First-principles data

PBEsol gives ZrO2 (polar orthorhombic Pca2₁) doped with Ga on 6.25% of the cation sublattice and charge-balanced by vacancies on 1.56% of O sites (in-plane cell vectors of the polar phase's (001) plane scaled by +3% biaxial strain, own orientation of lowest energy, one special quasi-random Zr30Ga2O63 cell) (remark: not checked against measurements; the polar phase is strongly distorted) a ΔE vs. polar Pca21 film of -17.0 meV per formula unit.
HSE06 on r2SCAN+rVV10 geometries predicts that Hf0.5Zr0.5O2 (polar orthorhombic Pca2₁) doped with Sr on 3.12% of the cation sublattice and charge-balanced by vacancies on 1.56% of O sites (in-plane cell vectors of the polar phase's (001) plane scaled by -3% biaxial strain, own orientation of lowest energy, one special quasi-random Zr16Hf15SrO63 cell) (remark: not checked against measurements) has a ΔE vs. polar Pca21 film of -63.6 meV per formula unit.
LDA predicts that monoclinic (P21/c) HfO2 with La on 6.25% of the cation sites and compensating vacancies on 1.56% of the O sites (clamped to the polar phase's (001) plane at -3% biaxial strain, in its own lowest orientation, one quasi-random Hf30La2O63 cell) (remark: not checked against measurements) has a ΔE vs. polar Pca21 film of -9.9 meV per formula unit.
LDA predicts that vacancy-compensated Ca-doped HfO2 (monoclinic, P21/c) with 6.25% Ca on cation sites and 3.12% vacancies on O sites (in-plane cell vectors of the polar phase's (111) plane scaled by +2% biaxial strain, own orientation of lowest energy, one special quasi-random Hf30Ca2O62 cell) (remark: not checked against measurements) has a ΔE vs. polar Pca21 film of 1.5 meV per formula unit.
PBEsol gives polar orthorhombic (Pca21) Hf0.5Zr0.5O2 with Mg on 6.25% of the cation sites and compensating vacancies on 3.12% of the O sites (clamped to the polar phase's (001) plane at 0% biaxial strain, in its own lowest orientation, one quasi-random Hf15Zr15Mg2O62 cell) (remark: not checked against measurements) a ΔE vs. polar Pca21 film of 0.0 meV per formula unit.
PBEsol predicts that non-polar orthorhombic (Pbcn) Hf0.5Zr0.5O2 with Y on 6.25% of the cation sites and Ta on 6.25% of the cation sites (clamped to the polar phase's (001) plane at 0% biaxial strain, in its own lowest orientation, one quasi-random Hf14Zr14Y2Ta2O64 cell) (remark: not checked against measurements) has a ΔE vs. polar Pca21 film of 90.6 meV per formula unit.
HSE06 on r2SCAN+rVV10 geometries gives t-HfO2:Y (P42/nmc) with 6.25% Y on the cation sublattice and 1.56% charge-compensating V_O on the O sublattice (in-plane cell vectors of the polar phase's (111) plane scaled by 0% biaxial strain, own orientation of lowest energy, one special quasi-random Hf30Y2O63 cell) (remark: the same calculation in r2SCAN+rVV10 missed its lab check) a ΔE vs. polar Pca21 film of 38.6 meV per formula unit.
r2SCAN+rVV10 gives vacancy-compensated Gd-doped HfO2 (monoclinic, P21/c) with 6.25% Gd on cation sites and 1.56% vacancies on O sites (in-plane cell vectors of the polar phase's (001) plane scaled by -1% biaxial strain, own orientation of lowest energy, one special quasi-random Hf30Gd2O63 cell) (remark: not checked against measurements) a ΔE vs. polar Pca21 film of -15.3 meV per formula unit.
LDA gives polar orthorhombic (Pca21) HfO2 with Al on 12.5% of the cation sites and compensating vacancies on 3.12% of the O sites (clamped to the polar phase's (001) plane at +2% biaxial strain, in its own lowest orientation, one quasi-random Hf28Al4O62 cell) (remark: not checked against measurements; a more distorted form of the stress-free polar phase is lower; the best-oriented polar phase is strongly distorted) a ΔE vs. polar Pca21 film of -15.1 meV per formula unit.
PBEsol gives vacancy-compensated Ga-doped ZrO2 (monoclinic, P21/c) with 12.5% Ga on cation sites and 3.12% vacancies on O sites (in-plane cell vectors of the polar phase's (111) plane scaled by 0% biaxial strain, own orientation of lowest energy, one special quasi-random Zr28Ga4O62 cell) (remark: not checked against measurements; the polar phase is strongly distorted; the monoclinic phase is strongly distorted) a ΔE vs. polar Pca21 film of 24.0 meV per formula unit.
LDA gives antipolar orthorhombic ZrO2 (Pbca) with 3.12% N substitution on the anion sublattice and 1.56% compensating vacancies on the O sublattice (epitaxially matched to polar-phase (001) at 0% in-plane biaxial strain, oriented to minimize its own energy, Zr32O61N2 cell) (remark: not checked against measurements) a ΔE vs. polar Pca21 film of -8.8 meV per formula unit.
r²SCAN gives antipolar orthorhombic (Pbca) HfO2 with Sr on 6.25% of the cation sites and compensating vacancies on 3.12% of the O sites (clamped to the polar phase's (001) plane at +2% biaxial strain, in its own lowest orientation, one quasi-random Hf30Sr2O62 cell) (remark: not checked against measurements) a ΔE vs. polar Pca21 film of -27.8 meV per formula unit.
HSE06 on r2SCAN+rVV10 geometries gives antipolar orthorhombic Hf0.5Zr0.5O2 (Pbca) with 3.12% N substitution on the anion sublattice and 1.56% compensating vacancies on the O sublattice (in-plane cell vectors of the polar phase's (001) plane scaled by -2% biaxial strain, own orientation of lowest energy, one special quasi-random Hf16Zr16O61N2 cell) (remark: not checked against measurements) a ΔE vs. polar Pca21 film of -42.3 meV per formula unit.
HSE06 on r2SCAN+rVV10 geometries predicts that tin-doped HfO2, antipolar orthorhombic phase (Pbca), dopant concentration 6.25% of cation sites (in-plane cell vectors of the polar phase's (001) plane scaled by 0% biaxial strain, own orientation of lowest energy, one special quasi-random Hf30Sn2O64 cell) (remark: not checked against measurements) has a ΔE vs. polar Pca21 film of -8.1 meV per formula unit.
HSE06 on r2SCAN+rVV10 geometries gives t-Hf0.5Zr0.5O2:Be (P42/nmc) with 3.12% Be on the cation sublattice and 1.56% charge-compensating V_O on the O sublattice (in-plane cell vectors of the polar phase's (111) plane scaled by -2% biaxial strain, own orientation of lowest energy, one special quasi-random Zr16Hf15BeO63 cell) (remark: the same calculation in r2SCAN+rVV10 missed its lab check; the tetragonal cell is distorted, and is tetragonal only on average) a ΔE vs. polar Pca21 film of -9.6 meV per formula unit.
HSE06 on r2SCAN+rVV10 geometries gives Hf0.5Zr0.5O2 with the monoclinic P21/c structure and 6.25% cationic substitution by Sn (in-plane cell vectors of the polar phase's (001) plane scaled by -2% biaxial strain, own orientation of lowest energy, one special quasi-random Hf15Zr15Sn2O64 cell) (remark: not checked against measurements) a ΔE vs. polar Pca21 film of -51.0 meV per formula unit.
HSE06 on r2SCAN+rVV10 geometries gives polar orthorhombic (Pca21) HfO2 with Lu on 6.25% of the cation sites and compensating vacancies on 1.56% of the O sites (clamped to the polar phase's (111) plane at -2% biaxial strain, in its own lowest orientation, one quasi-random Hf30Lu2O63 cell) (remark: not checked against measurements) a ΔE vs. polar Pca21 film of -0.9 meV per formula unit.
LDA gives tetragonal (P42/nmc) ZrO2 doped with 12.5 at.% Ce (cation basis) (in-plane cell vectors of the polar phase's (111) plane scaled by -2% biaxial strain, own orientation of lowest energy, one special quasi-random Zr28Ce4O64 cell) (remark: the same calculation in r2SCAN+rVV10 missed its lab check) a ΔE vs. polar Pca21 film of -33.2 meV per formula unit.
r2SCAN+rVV10 gives cation-codoped polar orthorhombic ZrO2 containing La (6.25% of cation sites) and Nb (6.25% of cation sites) (in-plane cell vectors of the polar phase's (001) plane scaled by -2% biaxial strain, own orientation of lowest energy, one special quasi-random Zr28La2Nb2O64 cell) (remark: not checked against measurements) a ΔE vs. polar Pca21 film of -21.5 meV per formula unit.
PBEsol predicts that ZrO2 (polar orthorhombic Pca2₁) doped with Mg on 6.25% of the cation sublattice and charge-balanced by vacancies on 3.12% of O sites (in-plane cell vectors of the polar phase's (001) plane scaled by +2% biaxial strain, own orientation of lowest energy, one special quasi-random Zr30Mg2O62 cell) (remark: not checked against measurements) has a ΔE vs. polar Pca21 film of -14.5 meV per formula unit.
r2SCAN+rVV10 predicts that polar orthorhombic (Pca21) Hf0.5Zr0.5O2 with Ba on 3.12% of the cation sites and compensating vacancies on 1.56% of the O sites (clamped to the polar phase's (001) plane at -2% biaxial strain, in its own lowest orientation, one quasi-random Zr16Hf15BaO63 cell) (remark: not checked against measurements) has a ΔE vs. polar Pca21 film of -22.7 meV per formula unit.
PBEsol predicts that monoclinic (P21/c) ZrO2 (clamped to the polar phase's (101) plane at +2% biaxial strain, in its own lowest orientation) (remark: not checked against measurements) has a ΔE vs. polar Pca21 film of 7.6 meV per formula unit.
HSE06 on r2SCAN+rVV10 geometries predicts that ZrO2 (polar orthorhombic Pca2₁) doped with In on 6.25% of the cation sublattice and charge-balanced by vacancies on 1.56% of O sites (in-plane cell vectors of the polar phase's (001) plane scaled by +2% biaxial strain, own orientation of lowest energy, one special quasi-random Zr30In2O63 cell) (remark: not checked against measurements) has a ΔE vs. polar Pca21 film of -13.8 meV per formula unit.
LDA gives Sr-substituted Pbca ZrO2 (antipolar orthorhombic), Sr/(all cations) = 6.25%, compensating O vacancy site fraction = 3.12% (in-plane cell vectors of the polar phase's (001) plane scaled by 0% biaxial strain, own orientation of lowest energy, one special quasi-random Zr30Sr2O62 cell) (remark: not checked against measurements) a ΔE vs. polar Pca21 film of -22.7 meV per formula unit.
PBEsol gives Al-substituted Pbca ZrO2 (antipolar orthorhombic), Al/(all cations) = 12.5%, compensating O vacancy site fraction = 3.12% (in-plane cell vectors of the polar phase's (111) plane scaled by 0% biaxial strain, own orientation of lowest energy, one special quasi-random Zr28Al4O62 cell) (remark: not checked against measurements; the polar phase is strongly distorted) a ΔE vs. polar Pca21 film of 32.3 meV per formula unit.
LDA gives vacancy-compensated Y-doped Hf0.5Zr0.5O2 (monoclinic, P21/c) with 12.5% Y on cation sites and 3.12% vacancies on O sites (in-plane cell vectors of the polar phase's (001) plane scaled by 0% biaxial strain, own orientation of lowest energy, one special quasi-random Hf14Zr14Y4O62 cell) (remark: not checked against measurements) a ΔE vs. polar Pca21 film of -8.9 meV per formula unit.